PBEsol predicts that Ca$_{2}$Mg$_{4}$Se$_{3}$S$_{3}$ [#13] (superlattice with a 2 + 2 repeat) (remark: doubtful) has an electron effective mass of 0.44 m_0. vdW-DF-cx gives Nb$_{2}$V$_{2}$PdIn [#65] (superlattice with a 1 + 1 repeat) (remark: doubtful: it includes the strain energy of another functional's geometry) a formation energy from the elements of -0.09 eV per atom. r2SCAN gives MgCuAgSnTe$_{4}$ [#16] (superlattice with a 1 + 1 repeat) a formation energy from the elements of -0.38 eV per atom. r2SCAN gives Cu3Au-type MnNi$_{3}$ an average DOS within approximately ±0.4 eV of the Fermi level of 0.648 states/eV per atom, a spin polarization near the Fermi level of -25.54 %, a maximum local spin moment of 3.621 Bohr magnetons and an element-resolved orbital moment for the most magnetic element of 0.012 Bohr magnetons. When it is measured, the ordered moment is 3.18 μB (powder, for Mn, ordered, W = 0.905, neutron diffraction).